| formula | symmetry | functional | result |
|---|---|---|---|
| Ag5AlTe4 | P1, no. 1 | r2SCAN+rVV10 | calculated VBM–CBM gap 0.41 eV |
| Nd2SmPa3O12 | Fddd, no. 70 | DFT (r2SCAN) | shear modulus of elasticity 75 GPa; Young's modulus of elasticity 202 GPa |